Computed values

* gaseous AsMe2Ph⁺, doublet, cation of: dimethyl(phenyl)arsine: ωB97X-D3(BJ) shortest central atom–ligand distance d(As–C) 1.871 Å, center-to-ligand d_max(As–C) 1.916 Å, θ_min(C–As–C) 110 °, maximum bond angle θ(C-As-C) 112 °
* gaseous ZnEt(PMe3), name: ethyl(trimethylphosphine)zinc: ωB97M-V//ωB97X-D3(BJ) (remark: not checked against measurements) AIE 4.40 eV
* otherwise H-covered GaN(0001), reaction NH2* + H* → NH3(g) (recombinative desorption) at two neighbouring top atoms (Al-NH2 and Ga-H), H on three top atoms in four, 1.05 nm² cell: rev-vdW-DF2//r2SCAN+rVV10 (remark: not checked against measurements) reaction energy with products at infinite separation 2.74 eV, ΔEr to the adsorbed product state, prior to desorption 0.76 eV, energy needed to release the adsorbed product into the gas phase 1.98 eV
* CF3C(O)O* → CF3* + CO2* on Ir(211): harmonic transition-state theory on optB88-vdW//rev-vdW-DF2 (remark: the same calculation in rev-vdW-DF2 missed its lab check on barriers) base-10 logarithm of the forward reaction rate constant in s⁻¹ at 200 °C -8.1, base-10 logarithm of the forward reaction rate constant in s⁻¹ at 300 °C -4.3, base-10 logarithm of the forward reaction rate constant in s⁻¹ at 400 °C -1.7, log10 of the reverse rate constant in s⁻¹ at 300 °C, per site at unit coverages -6.5
* single Mo adatom on Co(0001) with 0.25 ML In substituted into the top layer: transition-state theory on r2SCAN+rVV10 with RPBE's prefactor (remark: not checked against measurements; the adatom is metastable, as it's lower once it enters or rearranges the surface; the added element's arrangement is assumed; the prefactor is assumed, and may be tenfold off) rate per path of the adatom exchange mechanism with a surface-layer atom at 25 °C 6e-13 s⁻¹, rate per path of the adatom exchange mechanism with a surface-layer atom at 100 °C 5.1e-08 s⁻¹, rate per path of the adatom exchange mechanism with a surface-layer atom at 250 °C 0.022 s⁻¹, rate per path of the adatom exchange mechanism with a surface-layer atom at 400 °C 29 s⁻¹
* polar dissociation of an isolated TaF3Cl2 molecule to TaF3Cl⁺ and Cl⁻ by electron impact: ωB97M-V//ωB97X-D3(BJ) (remark: not checked against measurements) minimum energy thermochemically required for the reaction at 0 K 8.07 eV
* hydroxylated alpha-phase Al2O3 (0001) with 15.3 × 10¹⁴ bridging OH groups per cm², F atom (bonded to Hf; accepting an H bond from O; one of 3 alike) of intact adsorbed HfF4, surface coverage 0.73 nm⁻²: r2SCAN ΔSCF on r2SCAN+rVV10 geometries (remark: not checked against measurements) F 1s binding energy shift relative to F bonded to Hf in gas-phase HfF4 -4.37 eV, initial-state F 1s chemical shift referenced to Hf-bonded F in the free HfF4 molecule -3.23 eV, final-state contribution to the F 1s core-level shift relative to F bonded to Hf in gas-phase HfF4 -1.14 eV
* amorphous ternary oxide containing gallium and zinc in a mole ratio of 1 to 1, Zn atom (bonded to 5 O; 3.31 Å from the defect) at an O vacancy holding two H (charge 0; as two H on metals; the missing O was bonded to 2 Ga and 2 Zn; nearest metals Ga at 1.9 Å, Zn at 2.3 Å, Zn at 2.7 Å, Zn at 3.0 Å and Ga at 3.0 Å): r2SCAN meta-GGA (remark: not checked against measurements; a learned potential made the glass; with the core hole its sign may differ) initial-state Zn 1s core-level shift (CLS) from the mean Zn binding energy in the defect-free film 0.13 eV, initial-state zinc 1s core-electron binding energy minus that of the same atom without the defect 0.47 eV